| formula | space group | case | method | remark | result |
|---|---|---|---|---|---|
| the reaction cyclo[C(CHC)CHCCHCHCH]* + O* → cyclo[C(CHC)CCCHCHCH]* + OH* on Ru(10-11) | - | - | harmonic transition-state theory on rev-vdW-DF2 | this method missed its lab check on barriers; the barrier may be too low, as DFT didn't follow the whole path | log10 of the forward rate constant in s⁻¹ (200 °C, per site at unit coverages) -3.7; log10 of the forward rate constant in s⁻¹ (300 °C, per site at unit coverages) -0.8; log10 of the forward rate constant in s⁻¹ (400 °C, per site at unit coverages) 1.3; log10 of the backward rate constant in s⁻¹ (300 °C, per site at unit coverages) 2.4 |
| potassium–molybdenum neutral-atom pair in isolation | - | lowest electronic state found, head-on collision, by centre-of-mass energy | scalar-relativistic ωB97M-V | not checked against measurements | distance of closest approach (at 1 eV) 2.258 Å; distance of closest approach (at 3 eV) 1.989 Å; distance of closest approach (at 10 eV) 1.643 Å; distance of closest approach (at 30 eV) 1.358 Å; distance of closest approach (at 100 eV) 1.053 Å; distance of closest approach (at 300 eV) 0.810 Å |
| Pca2₁ ZrO2 with 9.38% Ni on cation sites, compensated by vacancies on 4.69% of O sites | - | stress-free, one quasi-random Zr29Ni3O61 cell, uniform polarization reversal with oxygen crossing the cation planes, through Pbcm | r²SCAN | not checked against measurements | switching barrier 150.4 meV per formula unit; energy of the reversed state relative to the start, with the dopants left in place 38.3 meV per formula unit; spontaneous polarization (half the charge switched along c) 73.3 μC/cm² |
| pristine GaN(10-10) | - | O atom (in C5H7O2; bonded to C, and to Ga of the surface; one of 2 alike) of reacted acetylacetone (enol) (split into C5H7O2 (on Ga) and H (on N)), coverage 1.01 per nm² | r2SCAN ΔSCF on r2SCAN+rVV10 geometries | its lab check passed, but had no case like this; other products may be lower | core-level O 1s binding energy (from the vacuum level of the adsorbate-free surface, calibrated to one measured line) 536.69 eV |
| gas-phase dissociative electron attachment e⁻ + MoCpCl(CO) → MoCp(CO) + Cl⁻ | - | - | ωB97M-V//ωB97X-D3(BJ) | not checked against measurements; a ground state's spin is unsure | thermochemical threshold energy at 0 K 0.94 eV |
| Pca2₁ ZrO2 with 3.12% Ba on cation sites, compensated by vacancies on 1.56% of O sites | - | clamped to the polar phase's (111) plane at 0% biaxial strain, in its own lowest orientation, one quasi-random Zr31BaO63 cell | r2SCAN+rVV10 | not checked against measurements | shortest edge of the pseudocubic cell 5.063 Å; middle edge of the pseudocubic cell 5.106 Å; longest edge of the pseudocubic cell 5.291 Å |
| a-InGaZnO (In:Ga:Zn = 2:1:1) | - | O vacancy (charge +1; the missing O was bonded to 3 In and 1 Ga; nearest metals In at 1.9 Å, In at 2.0 Å, Ga at 2.4 Å, In at 2.8 Å and Zn at 3.3 Å) | r²SCAN | not checked against measurements; a learned potential made the glass; it may ionize in a larger cell; this form is never the stable one in HSE06 | standard deviation of the whole ESR pattern from In, Ga and H hyperfine splittings 406.3 mT; standard deviation of the whole ESR pattern from In, Ga and H hyperfine splittings (without the nucleus that adds most) 39.9 mT; participation ratio of the spin (as a share of a cell of about 170 atoms) 0.051 |
| N diffusing outward at the Ir(111) surface | - | 1.7 N atoms/nm², from its most stable site up to 2.15 Å deep to that on the surface | rev-vdW-DF2 | - | overall barrier (without zero-point energy) 0.13 eV; zero-point correction to the barrier -0.03 eV; rate prefactor (300 °C) 8.6e+12 s⁻¹ |
| gaseous SiCpCl | - | name: chloro(cyclopentadienyl)silicon | ωB97M-V without VV10//ωB97X-D3(BJ) | not checked against measurements | mean static electronic polarizability 14.9 Å³ |
| a-InGaZnO (In:Ga:Zn = 5:1:6) | - | O atom (bonded to 1 In and 3 Zn; 2.81 Å from the defect) at interstitial H (charge -1; as H on metal; nearest metals Zn at 1.9 Å, In at 2.0 Å, In at 2.2 Å, Zn at 3.2 Å and Ga at 3.3 Å) | HSE06 on r2SCAN geometries | such values missed their lab check; a learned potential made the glass; usually not the lowest form at this charge; the sign means little, as η is near 1 | quadrupole coupling C_Q of ¹⁷O -2.14 MHz |
| 4H-SiC | P63mc | Na on C's site, 4H polytype, hexagonal (h) C site, charge +3, Na relaxed off the site, like an interstitial beside a vacancy | GGA-PBEsol | from a small supercell, whose images affect the defect strongly; rough, as a distortion around the defect is nearly unstable | on-site force constant of Na (softest direction) 3.8 eV/Å²; on-site force constant of Na (intermediate direction) 10.3 eV/Å²; on-site force constant of Na (stiffest direction) 13.8 eV/Å² |
| isolated Cr atom on substrate-free 1H-WSe2 single layer with two side-by-side through-thickness Se divacancies | - | - | rev-vdW-DF2 on r2SCAN+rVV10 geometries | not checked against measurements; assumes that the spin changes freely; leaving the opening costs more | barrier to pass through the sheet from where it lands 0.66 eV |
| H3O⁺-assisted cleavage of the Si–O bond by HF in water for the Si(OSiH3)F2-OSiH3 cluster model of SiO2 | - | 3 further explicit waters, etchant at 1 mol/L, its parts already together, associative path | LC-ωPBE-D3(BJ)/SMD//B3LYP-D4 | this method missed its lab check | Gibbs energy of the product complex relative to the separated reactants (25 °C) 40.2 kJ/mol |
| CF2 on Ta-ended bare θ-TaN(0001) | - | coverage 1.12 per nm², intact | r2SCAN+rVV10 | the surface is metastable, as it has a lower form; at best metastable, as a reacted form is lower in r2SCAN+rVV10 | net Bader charge on the adsorbate -1.29 e; work function change on adsorption -0.09 eV |
| α-cristobalite SiO2(101) with 4.9 single Si-OH groups per nm² | - | etch step (*O)3Si(CH3) + O(g) → (*O)3Si(CH2•) + OH(g) (O• taking H), 1.63 nm² cell | ωB97M-V//r2SCAN+rVV10 | r2SCAN+rVV10 missed its lab check on barriers; semilocal DFT tends to lower or remove radicals' barriers | activation barrier (from the adsorbed state) 0.31 eV; transition-state energy (relative to the separated reactants) 0.16 eV; reverse barrier (from the adsorbed products) 0.49 eV; overall barrier (largest rise from any state to a later one, desorption included) 0.42 eV |
| N5Ta3 | No. 63 | point defect Cr_{Ta}, on the 8f site with 6 N neighbours at a mean 2.09 Å | HSE | - | distance from the Cr atom to its nearest neighbour, N (charge -2) 2.03 Å; displacement of the Cr atom from the lattice site (charge -2) 0.08 Å |
| clean Ge(100)-p(2×2) with buckled dimers | - | reaction HfCl3* → HfCl2* + Cl* (further dissociation; following HfCl4 → HfCl3* + Cl*; the grafted Hf is bonded to two Ge of the surface), 1.28 nm² cell | rev-vdW-DF2//r2SCAN+rVV10 | not checked against measurements | activation barrier 1.51 eV |
| the gas-phase dissociation MgH(NH2)⁺ → Mg(NH2)⁺ + H | - | - | ωB97M-V//ωB97X-D3(BJ) | not checked against measurements | dissociation energy at 0 K 1.51 eV |
| free-standing ZrO2 slab (parent phase: monoclinic P21/c, orientation: (011), cation layers: 4) | - | bare | r2SCAN+rVV10 | the same calculation in HSE06 missed its lab check; the k-mesh can miss a band edge | ionisation energy (from the bulk band edge, mean of both faces) 6.32 eV |
| an interstitial H2 molecule in amorphous In-Zn oxide (In:Zn = 1:1) | - | mean over sites beside voids | HSE06 (relaxed in HSE06) + transition-state theory with r2SCAN prefactors | a learned potential made the glass; not checked against measurements | log10 of the lowest-barrier hop's rate per second (charge 0, from H2 to one H on metal and a hydroxyl, at 100 °C) 7.3; log10 of the lowest-barrier hop's rate per second (charge 0, from H2 to one H on metal and a hydroxyl, at 250 °C) 8.7; log10 of the lowest-barrier hop's rate per second (charge 0, from H2 to one H on metal and a hydroxyl, at 400 °C) 9.4 |
| Al3Zr | I4/mmm | stoichiometric crystal, D023 structure | PBEsol + transition-state theory with r2SCAN vibrations | the same calculation in r2SCAN missed its lab check on diffusion in compounds; a lower path may exist | Arrhenius activation energy at 300 °C of the net-transport (not tracer) diffusivity of Al (in the basal plane) 2.58 eV; log10 of the net-transport (not tracer) diffusivity of Al in cm²/s at 100 °C (in the basal plane) -36.7; log10 of the net-transport (not tracer) diffusivity of Al in cm²/s at 300 °C (in the basal plane) -24.6; log10 of the net-transport (not tracer) diffusivity of Al in cm²/s at 400 °C (in the basal plane) -21.3 |
| vanadium–rubidium neutral-atom pair in isolation | - | lowest electronic state found, relative to the separate atoms | scalar-relativistic LDA | not checked against measurements | interaction energy (0.6 Å apart) 825.7 eV; interaction energy (0.7 Å apart) 501.3 eV; interaction energy (0.8 Å apart) 309.9 eV; interaction energy (0.9 Å apart) 192.5 eV; interaction energy (1 Å apart) 123.4 eV; interaction energy (1.1 Å apart) 80.18 eV |
| additional copper atom in the amorphous Ta40W35Si25 matrix | - | relaxed from the largest voids, mean over sites | r²SCAN | a learned potential made the glass | Bader charge of Cu (at rest) -0.78 e; Bader volume of Cu (at rest) 13.1 Å³; magnetic moment of Cu (at rest) 0.0 μB; distance from Cu to its nearest atom (at rest) 2.27 Å |
| Ni(CO) adsorbed on the NiSi (010) facet terminated by nickel and silicon (b axis shortest, c axis longest) | - | - | RPBE//rev-vdW-DF2 | the same calculation in rev-vdW-DF2 missed its lab check | formation energy (against Ni(s), CH4(g), H2O(g) and H2(g)) 0.90 eV |
| gas-phase negative ion formation via e⁻ + CFClBr2 → CFBr2⁻ + Cl | - | - | PBE0-D3(BJ)//ωB97X-D3(BJ) | not checked against measurements | thermochemical threshold energy at 0 K 0.92 eV |
| bare Cu(111) | - | reaction Ru(tmm)(CO)3 → Ru(tmm)(CO)2* + CO* (Ru(tmm)(CO)3 = tricarbonyl(trimethylenemethane)ruthenium) at a full inhibitor layer of benzotriazole (bound by benzotriazole → C6H4N3* + ½ H2; 4.7 per nm²), 1.48 nm² cell, gas at 10 Pa | transition-state theory on r2SCAN+rVV10 | not checked against measurements; a surface atom is drawn up, over an unknown barrier; from a constrained structure, not a true saddle; the final products' energy is unknown; with estimated vibrations | log10 of the net rate per site in s⁻¹, ignoring competing reactions (150 °C) -32.8; log10 of the net rate per site in s⁻¹, ignoring competing reactions (250 °C) -26.6; log10 of the net rate per site in s⁻¹, ignoring competing reactions (350 °C) -22.4 |
| gas-phase ligand exchange Cu(P(CH3)3)Cp + AlH3 → CuH(P(CH3)3) + AlH2Cp | - | - | ωB97X-D3(BJ) | - | Cu-H distance (new bond in the first product) 1.54 Å; Cu-H Mayer bond order (new bond in the first product) 0.95; Hirshfeld charge on the Cu in the first product 0.06 e; Al-C distance (new bond in the second product) 2.23 Å; Al-C Mayer bond order (new bond in the second product) 1.88; Hirshfeld charge on the Al in the second product 0.40 e |
| wurtzite-type GaN with strontium substituted on 12.5% and zirconium on 12.5% of the cation sites | - | stress-free, one quasi-random Ga36Sr6Zr6N48 cell, single domain | r²SCAN | the same calculation in r2SCAN+rVV10 missed its lab check | piezoelectric constant d33 5.9 pm/V; piezoelectric constant d31 -2.8 pm/V; piezoelectric constant d15 -4.4 pm/V; piezoelectric constant d33,f of a clamped film (along c) 3.60 pm/V |
| reaction SiH2SiH2* → 2 SiH2* on Ni-terminated δ-Ni2Si(100) (axes b < a < c) | - | - | RPBE//rev-vdW-DF2 | - | activation barrier from the adsorbed reactant 0.58 eV |
| a-InGaZnO (In:Ga:Zn = 1:3:2) | - | In atom (bonded to 5 O; 3.80 Å from the defect) at an O vacancy holding one H (charge +1; as H on metal; the missing O was bonded to 2 In, 1 Ga and 1 Zn; nearest metals Ga at 1.7 Å, In at 2.1 Å, In at 2.6 Å, Zn at 2.6 Å and Ga at 3.7 Å) | r²SCAN | such values missed their lab check, which had only other elements; a learned potential made the glass; the sign means little, as η is near 1 | quadrupole coupling C_Q of ¹¹⁵In -258 MHz; field-gradient asymmetry η 0.97 |
| a-HfO2 on a-SiO2 | - | Ti on Hf's site (charge -1; spin moment 1 μB; at the interface; nearest its centre are Ti at 0.0 Å, O at 1.9 Å and O at 2.0 Å) in a stack | PBEsol on HSE06 geometries | atoms' shifts narrowly missed their lab check; one small model of the interface; includes a wider rearrangement of the stack | initial-state O 1s binding-energy shift caused by the defect (one atom 3.5 Å from the defect's centre, the lower in value of 2 sorts there) -0.48 eV; initial-state O 1s binding-energy shift caused by the defect (one atom 3.5 Å from the defect's centre, the higher in value of 2 sorts there) -0.07 eV; initial-state Hf 4f binding-energy shift caused by the defect (one atom 3.7 Å from the defect's centre) -0.22 eV |
| solid C4H9F3Si (SMILES C[Si](C)(C)C(F)(F)F) | - | molecular crystal, space group P21/m, 2 formula units per primitive cell | r2SCAN+rVV10//rev-vdW-DF2 | the same calculation in rev-vdW-DF2 missed its lab check on differences between like compounds | static sublimation energy (no vibrations) 58.0 kJ/mol; sublimation enthalpy at 298 K 52.9 kJ/mol |